[GGA-PBEsol] ordered CdBiS2I0.5Br0.5 (space group Cm, No. 8), +3.6% (001) biaxial strain, out-of-plane dimension fixed: electron effective mass m* = 0.31 m0